First-principles data

Task: estimate the DFT-LDA result for HfZrW2O10 in P1, #1.
Answer: CBM effective mass 1.23 m_e